Crystal & Case & Method & Remark & Activation barrier (from the adsorbed state) [eV] & Transition-state energy (relative to the separated reactants) [eV] \\
\hline
amorphous SiO2 with an OH coverage of 4.1 nm⁻² & etch step (*O)2Si(OH)2 + HF(g) → (*O)SiF(OH)2 + *OH (HF breaking the Si-O back bond), initial d(Si–O) = 1.60, 1.63, 1.64, 1.64 Å at one Si site, 1.45 nm² supercell & ωB97M-V//r2SCAN+rVV10 & r2SCAN+rVV10 missed its lab check on barriers; one patch of a glass that a learned potential made; one site of one small amorphous model; the surface is metastable, as it has a lower form & 1.09 & 0.45 \\